DFT results

cubic SrF2 (111) on top of rhombohedral Sb2Te3 (0001); r2SCAN+rVV10; work of interfacial separation 0.245 J/m2; minimum atom–atom distance between film and substrate 3.64 Å; interface dipole 0.000658 eV
L12 NbIr3 (110) on top of orthorhombic MoO3 (100); r2SCAN+rVV10; minimum atom–atom distance between film and substrate 1.85 Å; interface dipole -2.59 eV